compound, space group, functional, result
ZrCu2P2, P-3m1, r²SCAN, density 6.03 g/cm³; energy above competing phases -78 meV/atom; states at Fermi level 0.11 per eV per atom
CaZrF6, R-3, r2SCAN+rVV10, density 3.21 g/cm³; cohesive energy 5.81 eV/atom